HSE06 + transition-state theory with a kT/h prefactor run on oxygen vacancy near the a-Al2O3/a-InGaZnO4 interface, 0.6 Å into the amorphous Al2O3 from interface 1, total charge 0, reaction: the O vacancy + H2 → 2 H on its cations (remark: one path at one site in one model; an end point may not be fully relaxed; may include a change elsewhere in the stack; its electrons have left the vacancy; not checked against measurements) finished: log10(k_reverse [s⁻¹]) at 125 °C, incl. ZPE = 2.7, log10(k_reverse [s⁻¹]) at 400 °C, incl. ZPE = 7.1
HSE06 + transition-state theory with a kT/h prefactor run on Si dangling bond back-bonded to three Si atoms near the SiO2/Si(001) interface, 0.7 Å into the Si from interface 2, total charge +1, reaction: Si-H + H in a bond of the channel → bare Si + H2 (remark: one path at one site in one model; an end point may not be fully relaxed; this method missed its lab check) finished: log10(k_reverse [s⁻¹]) at 125 °C, incl. ZPE = 8.8, log10(k_reverse [s⁻¹]) at 400 °C, incl. ZPE = 10.7
r2SCAN + transition-state theory with a kT/h prefactor run on regular O site near the interface between amorphous InGaZnO4 and amorphous HfO2 on top of it, 4.0 Å into the amorphous InGaZnO4 from interface 1, total charge +1, reaction: O-H → H on another O, sought towards the channel's middle (remark: one path at one site in one model; may include a change elsewhere in the stack; not checked against measurements) finished: log10(k_reverse [s⁻¹]) at 125 °C, incl. ZPE = 5.1, log10(k_reverse [s⁻¹]) at 400 °C, incl. ZPE = 8.5
HSE06 + transition-state theory with a kT/h prefactor run on threefold-coordinated Ge atom bonded to two Ge and one O, close to the HfO2/Ge(001) interface, 0.4 Å into the Ge from interface 2, the lower (001) face of Ge against HfO2, total charge +1, reaction: Ge-H + H on an anion → bare Ge + H2 (remark: one path at one site in one model; the bonds that change differ from those named; may include a change elsewhere in the stack; the end differs between HSE06 and r2SCAN; not checked against measurements) finished: log10(k_reverse [s⁻¹]) at 125 °C, incl. ZPE = 10.5, log10(k_reverse [s⁻¹]) at 400 °C, incl. ZPE = 11.7
HISS + transition-state theory with a kT/h prefactor run on threefold-coordinated Si atom bonded to two Si and one O, close to the interface of HfO2/SiO2 on Si(001), 0.6 Å into the Si from interface 1, the upper (001) face of Si against SiO2, total charge 0, reaction: Si-H → bare Si + H in a nearby bond (remark: one path at one site in one model; the products have a lower arrangement; the same calculation in HSE06 missed its lab check) finished: log10(k_reverse [s⁻¹]) at 125 °C, incl. ZPE = 4.3, log10(k_reverse [s⁻¹]) at 400 °C, incl. ZPE = 8.1
LC-ωPBE + transition-state theory with a kT/h prefactor run on Si dangling bond bonded to three C atoms near the interface between nitrided SiO2 and the polar faces of 4H-SiC, 0.7 Å into the 4H-SiC from interface 1, the Si face, (0001), of 4H-SiC against nitrided SiO2, total charge 0, reaction: Si• + HF → Si-F + H (remark: one path at one site in one model; the products have a lower arrangement; not checked against measurements) finished: log10(k_reverse [s⁻¹]) at 125 °C, incl. ZPE = -1.3, log10(k_reverse [s⁻¹]) at 400 °C, incl. ZPE = 4.7
HSE06 + transition-state theory with a kT/h prefactor run on oxygen vacancy near the a-Al2O3/a-InGaZn4O7 interface, 1.3 Å into the amorphous Al2O3 from interface 2, total charge +2, reaction: H in the O vacancy + H on a nearby anion → the vacancy + H2 (remark: one path at one site in one model; may include a change elsewhere in the stack; not checked against measurements) finished: log10(k_reverse [s⁻¹]) at 125 °C, incl. ZPE = 0.5, log10(k_reverse [s⁻¹]) at 400 °C, incl. ZPE = 5.8
r2SCAN + transition-state theory with a kT/h prefactor run on an O vacancy near the interface of amorphous HfO2 on amorphous In3GaZn2O8, 2.8 Å into the amorphous In3GaZn2O8 from interface 2, total charge +1, reaction: H in the O vacancy → the vacancy + H on a nearby anion (remark: one path at one site in one model; the products have a lower arrangement; not checked against measurements) finished: log10(k_reverse [s⁻¹]) at 125 °C, incl. ZPE = 5.8, log10(k_reverse [s⁻¹]) at 400 °C, incl. ZPE = 9.0
HSE06 + transition-state theory with a kT/h prefactor run on interfacial Si dangling bond with two Si and one Ge neighbours at HfO2/SiO2 on Si0.75Ge0.25(001) coherently strained to Si, 0.4 Å into the Si0.75Ge0.25 from interface 1, the upper (001) face of Si0.75Ge0.25 against SiO2, total charge 0, reaction: Si-H → bare Si + H in a nearby bond (remark: one path at one site in one model; the products have a lower arrangement; this method missed its lab check) finished: log10(k_reverse [s⁻¹]) at 125 °C, incl. ZPE = 5.7, log10(k_reverse [s⁻¹]) at 400 °C, incl. ZPE = 8.9
r2SCAN + transition-state theory with a kT/h prefactor run on oxygen vacancy near the a-HfO2/a-InGaZn4O7 interface, 1.8 Å into the amorphous HfO2 from interface 1, total charge 0, reaction: the O vacancy + H2 → 2 H on its cations (remark: one path at one site in one model; may include a change elsewhere in the stack; not checked against measurements) finished: log10(k_reverse [s⁻¹]) at 125 °C, incl. ZPE = -5.0, log10(k_reverse [s⁻¹]) at 400 °C, incl. ZPE = 2.6
HISS + transition-state theory with a kT/h prefactor run on N dangling bond bonded to two Si, close to the interface of Si3N4 on polar GaN faces, 2.4 Å into the amorphous Si3N4 from interface 2, the N face, (000-1), of GaN against Si3N4, total charge +1, reaction: N-H + H on an anion → bare N + H2 (remark: one path at one site in one model; the atom ends bonded to another, not bare; not checked against measurements) finished: log10(k_reverse [s⁻¹]) at 125 °C, incl. ZPE = -1.7, log10(k_reverse [s⁻¹]) at 400 °C, incl. ZPE = 4.5
r2SCAN + transition-state theory with a kT/h prefactor run on a Ge dangling bond (backed by two Si and one Ge) near the interface of SiO2 on relaxed Si0.25Ge0.75(001), 1.4 Å into the Si0.25Ge0.75 from interface 1, total charge +1, reaction: Ge-H + H on an anion → bare Ge + H2 (remark: one path at one site in one model; the same calculation in HSE06 missed its lab check) finished: log10(k_reverse [s⁻¹]) at 125 °C, incl. ZPE = 7.7, log10(k_reverse [s⁻¹]) at 400 °C, incl. ZPE = 10.1
r2SCAN+rVV10 + transition-state theory with a kT/h prefactor run on an O vacancy near the interface of amorphous Al2O3 on amorphous In3GaZn2O8, 1.4 Å into the amorphous Al2O3 from interface 2, total charge 0, reaction: the O vacancy + H2 → 2 H on its cations (remark: one path at one site in one model; not checked against measurements) finished: log10(k_reverse [s⁻¹]) at 125 °C, incl. ZPE = -14.7, log10(k_reverse [s⁻¹]) at 400 °C, incl. ZPE = -3.2
r2SCAN + transition-state theory with a kT/h prefactor run on interface-adjacent O vacancy in the Al2O3/In0.5Ga0.5As(001) heterostructure with a cation-terminated In0.5Ga0.5As surface, 0.1 Å into the In0.5Ga0.5As from interface 1, the upper cation-terminated (001) face of In0.5Ga0.5As against Al2O3, total charge 0, reaction: the O vacancy + H2 → 2 H on its cations (remark: one path at one site in one model; an end point may not be fully relaxed; the path dips below its end; not checked against measurements) finished: log10(k_reverse [s⁻¹]) at 125 °C, incl. ZPE = 3.4, log10(k_reverse [s⁻¹]) at 400 °C, incl. ZPE = 7.5
HSE06 + transition-state theory with a kT/h prefactor run on threefold-coordinated Si atom bonded to two Si and one O, close to the Al2O3/Si(001) interface, 0.6 Å into the Si from interface 2, the lower (001) face of Si against Al2O3, total charge +1, reaction: Si-H + H on an anion → bare Si + H2 (remark: one path at one site in one model; this method missed its lab check) finished: log10(k_reverse [s⁻¹]) at 125 °C, incl. ZPE = 8.6, log10(k_reverse [s⁻¹]) at 400 °C, incl. ZPE = 10.6
HSE06 + transition-state theory with a kT/h prefactor run on an O vacancy near the interface of amorphous SiO2 on amorphous InGaZnO4 (model 2), 0.5 Å into the amorphous InGaZnO4 from interface 1, total charge +2, reaction: H in the O vacancy + H on a nearby anion → the vacancy + H2 (remark: one path at one site in one model; an end point may not be fully relaxed; not checked against measurements) finished: log10(k_reverse [s⁻¹]) at 125 °C, incl. ZPE = 2.5, log10(k_reverse [s⁻¹]) at 400 °C, incl. ZPE = 7.0